Task: estimate the r2SCAN+U result for monoclinic Ca3YMn3O15B4 in Pm, No. 6.
Answer: density of states effective mass for electrons 3.2 m0, effective density of states for electrons at room temperature 1.4e+20 per cm³, E(next same-spin CB) − E(lowest CB) 0.08 eV, opposite-spin CB edge relative to the overall CB minimum 1.33 eV, hole effective mass 4.8 m0 and effective hole mass for density of states calculations 3.7 m0

Q: What does DFT-r2SCAN give for orthorhombic CuInHfSe4 (copper indium hafnium selenide) in Imma, No. 74?
A: The density of states effective mass for electrons is 0.29 m0, the effective density of states for electrons at room temperature is 3.9e+18 per cm³, the ΔE to next CB is 0.34 eV, the hole effective mass is 0.56 m0, the effective hole mass for density of states calculations is 0.84 m0 and the valence band effective density of states N_v at room temperature is 1.9e+19 per cm³.

Task: estimate the DFT-r2SCAN result for monoclinic AgPu2O8 (silver plutonium oxide) in C2/m, No. 12.
Answer: density of states effective mass for electrons 1.4 m0, effective density of states for electrons at room temperature 3.9e+19 per cm³, E(next same-spin CB) − E(lowest CB) 0.92 eV, hole effective mass 3.6 m0, effective hole mass for density of states calculations 6.1 m0 and valence band effective density of states N_v at room temperature 3.8e+20 per cm³

Task: estimate the DFT-r2SCAN result for orthorhombic Ag3SbS4 in Pmn2_1, No. 31.
Answer: density of states effective mass for electrons 0.13 m0, effective density of states for electrons at room temperature 1.2e+18 per cm³, ΔE to next CB 0.75 eV, hole effective mass 0.97 m0, effective hole mass for density of states calculations 1.2 m0 and valence band effective density of states N_v at room temperature 3.3e+19 per cm³